First-principles data

Bi₂In (P6/mmm) | GGA-PBEsol | mean atomic volume 30.0 Å3/atom
Nb6Mn5Ru (Immm) | PET-OMat-S (machine-learned potential) | mean atomic volume 14.8 Å3/atom
Al₂Cu₃Pd₄ (P3̄m1) | PET-OMat-S (machine-learned potential) | mean atomic volume 13.8 Å3/atom
Ni₃PdCo (Cm) | EAM (force field) | mean atomic volume 11.9 Å3/atom
RuTa₃ (P4/mmm) | optB86b-vdW | mean atomic volume 16.8 Å3/atom
ZrAu₂K₂Te₄ (C222) | revTPSS | mean atomic volume 32.5 Å3/atom
GeSi₂O₆ (C2/c) | HSE06 | mean atomic volume 14.9 Å3/atom
AlIr₂Mo (P4/mmm) | r²SCAN | mean atomic volume 14.1 Å3/atom
In₉Au₃SrBa₂ (Fmm2) | PET-OMAD-S (machine-learned potential) | mean atomic volume 26.6 Å3/atom
Y5NiSe4 (I4/m) | MACE-MPA-0 (machine-learned potential) | mean atomic volume 24.2 Å3/atom
BiIn₃Se (P2₁/m) | PET-MAD-S 1.6 (machine-learned potential) | mean atomic volume 31.2 Å3/atom
Sn₄AlAg₃Sr₂ (P4̄m2) | PET-OMat-S (machine-learned potential) | mean atomic volume 26.0 Å3/atom